First-principles data

Crystal & Symmetry & Case & Functional & Result \\
\hline
ordered SrSe0.5S0.5 & R-3m & - & TDDFT on the F centre (PBE0, in an embedded cluster) & mean F-band absorption energy E_abs from time-dependent DFT 2.40 eV; TD-DFT energy of the lowest component of the F-centre absorption band 2.28 eV; TD-DFT splitting of the F-centre absorption band 0.19 eV \\
CdAlSbSe(01-18) slab & R3m & - & r2SCAN & surface formation energy 0.52 J/m² \\
YIrSi & P213 & - & r2SCAN, from the Fermi surface & direction-averaged plasma frequency 2.81 eV \\
AlB2-type ThNi2(11-22) slab & - & NM calculation & PBEsol & work function φ 3.42 eV \\